DFT results

- Sr2ZrGeO6 (Pnma): r²SCAN V/N 15.1 Å³/atom
- Cr₂GeO₆ (Pmn2₁): r²SCAN V/N 9.4 Å³/atom
- Pt₈Ba₂Rb (Cm): r²SCAN V/N 20.4 Å³/atom
- NiSr₄O₆ (R3̄c): r²SCAN V/N 14.2 Å³/atom